DFT results

Task: estimate the GW (G0W0@r²SCAN) result for GeSi5 [Imm2].
Answer: computed direct gap Eg,dir 1.699 eV

Q: What does r²SCAN+D3(BJ) give for MgCdZn2Se4 [Amm2, #38]?
A: The static relative permittivity is 8.8.

Task: estimate the r²SCAN result for Ta3VMo2 [P4/mmm, #123].
Answer: computed E_gap 0.00 eV

Q: What does MACE-MPA-0 (machine-learned potential) give for Ba2RuTlO6 [Fm-3m] (remark: not the ground state; without LO-TO splitting)?
A: The highest Γ-point phonon frequency is 627 cm⁻¹.

Task: estimate the PBEsol result for Ba3B2Ti3O12 [P-62m, #189] (+1.6% (0001) biaxial strain).
Answer: frequency of the lowest Γ-point optical mode (negative values denote imaginary frequencies) 53.51 cm⁻¹, direction-averaged optical dielectric constant 5.007, directionally averaged long-wavelength refractive index 2.238 and birefringence (ne − no) 0.179

Task: estimate the r²SCAN result for TaNO [I41md] (+1.5% biaxial strain in the (001) plane) (remark: doubtful: two programs disagree under PBEsol).
Answer: birefringence (ne − no) -0.073

Q: What does r²SCAN give for Zn2Ga3AlO8 [R-3m, #166] (-1.5% (0001) biaxial strain)?
A: The computed direct gap Eg,dir is 3.790 eV.

Q: What does PET-MAD-S 1.6 (machine-learned potential) give for LaMgPd2Zn [I-4m2, #119]?
A: The frequency of the lowest Γ-point optical mode (negative values denote imaginary frequencies) is 85.99 cm⁻¹.

Q: What does LDA give for PCl2Br [P1]?
A: The K0 is 10 GPa.

Task: estimate the PBEsol result for SrAgSCl [P4/nmm, #129] (-1.2% axial strain in the [001] direction) (remark: doubtful).
Answer: static relative permittivity 26.2

Q: What does r²SCAN give for Sc3Ir2In3 [P-62m, #189]?
A: The enthalpy of formation is -0.77 eV per atom.

Task: estimate the TASK result for Cd2InGa3O8 [R-3m] (on the lattice of Zn2InGa3O8).
Answer: computed E_gap 3.46 eV